Computed values

* orthorhombic GaKSbH (Pmn2₁): HSE06 total magnetic moment per atom 0.00 μB per atom
* hexagonal Ga₁₂Rb₂Se₁₃ (P-6): r2SCAN+rVV10 lowest optical phonon frequency at Γ 33 cm-1, highest phonon frequency at Γ with the non-analytical term correction 308 cm-1